Computed values

ωB97X-D3(BJ) predicts that the transition state of the gas-phase ligand exchange Pt(CH3)2(cod) + SiH(CH3)3 → PtH(CH3)(cod) + Si(CH3)4 (singlet path, step 1 of 2; cod: 1,5-cyclooctadiene) has a Si–C distance (bond formed in the reaction) of 3.34 Å and a Mayer bond index of the Si-C bond that the reaction creates of 0.02.

ωB97X-D3(BJ) predicts that the transition state of the gas-phase ligand exchange Si(CH3)3(N(CH3)2) + SiCl(CH3)3 → SiCl(CH3)2(N(CH3)2) + Si(CH3)4 (S = 0 pathway, step 1 of 2) has a Si–C distance (bond formed in the reaction) of 2.31 Å and a Mayer bond index of the Si-C bond that the reaction creates of 0.48.

B3LYP-D4/C-PCM predicts that the intermediate in the aqueous oxidation of the Si-C bond of Si(OSiH3)(OH)2-CH3 (a cluster model of a low-k organosilicate) by H2O2 (3 further explicit waters, etchant at 1 mol/L, multistep oxidation; at this point: adduct) has a distance between the central Si and the leaving C of 1.877 Å.

ωB97X-D3(BJ) gives the product complex of the gas-phase reaction Hf(N(CH3)2)3Cp + SiH(NH2)3 → HfH(N(CH3)2)3 + Si(NH2)3(cyclo[CHCHCHCHCH]) (singlet; second reactant: a molecular model of a hydride on nitride; surface modeled: silicon nitride) a Si–C distance (bond formed in the reaction) of 2.01 Å and a Mayer bond index of the Si-C bond that the reaction creates of 0.84.

ωB97X-D3(BJ) predicts that the transition state of the gas-phase reaction HfCp2Cl2 + cyclo[NHSiH2NHSiH2] → Hf(NHSiH2NHSiH2(cyclo[CHCHCHCHCH]))CpCl2 (singlet path; second reactant: a molecular model of a silazane ring of two Si; surface modeled: silicon nitride) (remark: another of the model's groups binds in the highest saddle, which may lie too low) has a Si-C distance (forming bond) of 2.39 Å and a Si–C Mayer bond order (forming bond) of 0.31.

ωB97X-D3(BJ) predicts that an intermediate of the gas-phase reaction RuCp2 + Si(OH)(OSiH3)3 → RuCp(OH) + Si(OSiH3)3(cyclo[CHCHCHCHCH]) (singlet, with both the old and the new bonds; second reactant: a molecular model of a lone silanol; surface modeled: silica) has a Si–C distance (bond formed in the reaction) of 1.89 Å and a Mayer bond index of the Si-C bond that the reaction creates of 0.95.

B3LYP-D4/C-PCM gives the first intermediate in the aqueous cleavage of the Si-C bond of SiF3-CH2Cl (a cluster model of a low-k film, as made or after a plasma) by water (3 further explicit waters, in pure water, associative path; at this point: adduct) a distance between the central Si and the leaving C of 1.888 Å, a length of the new Si-O bond of 1.727 Å and an angle between the newly bound group and the leaving group at the reaction center of 123 °.

B3LYP-D4/C-PCM predicts that the first transition state in the aqueous cleavage of the Si-C bond of SiF3-CH2OH (a cluster model of a low-k film, as made or after a plasma) by HF (3 further explicit waters, etchant at 1 mol/L, associative path; at this point: Si-F forms and 2 H transfers) has a distance between the central Si and the leaving C of 1.866 Å, a magnitude of the imaginary frequency ν‡ of 99 1/cm, a Si-F distance (forming bond) of 2.498 Å and a bond angle between the attacking and departing groups of 80 °.